MACE-MPA-0 (machine-learned potential) run on orthorhombic GeSi3O8 (Immm), Sb_Ge center, 1 in every 4 substituted finished: ΔE_sub = 2.4 eV
DFT-PBEsol run on monoclinic indium gallium aluminum arsenide InGa2Al2As5 (Cm), Zn_Ga center (site 1 of 2), 1 in every 6 substituted (remark: doubtful) finished: ΔE_sub = 0.6 eV
DFT-PBEsol run on tetragonal TiNbCuAl5 intermetallic (P4/mmm), Ta_Nb center, 1 in every 4 substituted finished: ΔE_sub = 0.3 eV
PET-OMAD-S (machine-learned potential) run on monoclinic titanium disilicide (C2/c), As_Si center (12-fold site), 1 in every 20 substituted finished: ΔE_sub = 0.5 eV
DFT-PBE run on CuPt-ordered InAlP2 (R3m), Sn substituting for P (next to 3 Al and 1 In), 1 in 14 (remark: doubtful: it includes the strain energy of another functional's geometry) finished: ΔE_sub = 2.3 eV
PET-MAD-S 1.6 (machine-learned potential) run on TaMoS3Se (P3m1), Sb substituting for S (site 1 of 3), 1 in 12 (remark: doubtful: it includes the strain energy of another functional's geometry) finished: ΔE_sub = 2.7 eV
revTPSS run on cubic YTaW4 intermetallic (F-43m), Zr_Ta center, 1 in every 4 substituted (remark: doubtful: it includes the strain energy of another functional's geometry) finished: ΔE_sub = -0.4 eV
DFT (r2SCAN) run on monoclinic Ga3PAs2 (Cm), N_P center, 1 in every 6 substituted (remark: doubtful: it includes the strain energy of another functional's geometry) finished: ΔE_sub = 1.3 eV
DFT-PBEsol run on zinc-blende silicon carbide, P_C center, 1 in every 16 substituted finished: ΔE_sub = 1.9 eV
PET-OMAD-S (machine-learned potential) run on rhombohedral Ni4GeSi3 (R3), Pb_Ge center, 1 in every 4 substituted (remark: doubtful: it relaxed to a cell whose proportions differ from the given one's by over 8%) finished: ΔE_sub = 2.0 eV
DFT-PBE run on monoclinic Hf5N5O2 (C2/m), Ti_Hf center (next to 4 N and 2 O), 1 in every 15 substituted (remark: doubtful) finished: ΔE_sub = 0.4 eV
DFT-PBEsol run on Al5As4Sb (I-4), Te substituting for Sb, 1 in 4 (remark: doubtful: it includes the strain energy of another functional's geometry) finished: ΔE_sub = 0.4 eV
DFT (r2SCAN) run on cubic sodium hydride (Fm-3m), Al_Na center, 1 in every 16 substituted finished: ΔE_sub = 2.5 eV
PET-MAD-S 1.6 (machine-learned potential) run on tetragonal Li2Sn5 intermetallic (P4/mbm), In_Li center, 1 in every 8 substituted finished: ΔE_sub = 1.2 eV
DFT-PBEsol run on half-Heusler RuTaSb, Ir_Ru center, 1 in every 8 substituted (remark: doubtful: it includes the strain energy of another functional's geometry) finished: ΔE_sub = 0.3 eV
DFT-PBEsol run on willemite-II silicon nitride, C_N center, 1 in every 16 substituted finished: ΔE_sub = 3.4 eV
MACE-MPA-0 (machine-learned potential) run on Heusler ScCu2In (Fm-3m), Mn substituting for Cu, 1 in 16 finished: ΔE_sub = 0.9 eV
PET-OMat-S (machine-learned potential) run on RbKH2 (R-3m), Na substituting for K, 1 in 7 finished: ΔE_sub = 0.3 eV
PBEsol+D3(BJ) run on plattnerite (lead dioxide), F_O center, 1 in every 16 substituted (remark: doubtful: it includes the strain energy of another functional's geometry) finished: ΔE_sub = -2.0 eV
MACE-MPA-0 (machine-learned potential) run on tetragonal strontium titanium ruthenium oxide Sr2TiRuO6 (P4/mmm), N_O center (next to 2 Ru), 1 in every 24 substituted finished: ΔE_sub = 2.3 eV
rev-vdW-DF2 run on tetragonal Hf2Si2SeS (P4mm), Cl_S center, 1 in every 4 substituted (remark: doubtful: it includes the strain energy of another functional's geometry) finished: ΔE_sub = 1.0 eV
DFT-PBE run on rhombohedral strontium copper arsenide SrCu4As2 (R-3m), Se_As center, 1 in every 8 substituted finished: ΔE_sub = 0.0 eV
DFT-PBE run on LaRu3B2 (P6/mmm), Cl substituting for B, 1 in 12 finished: ΔE_sub = 2.3 eV
MACE-MPA-0 (machine-learned potential) run on rhombohedral TaTiCN (R3m), S_N center, 1 in every 7 substituted finished: ΔE_sub = 1.7 eV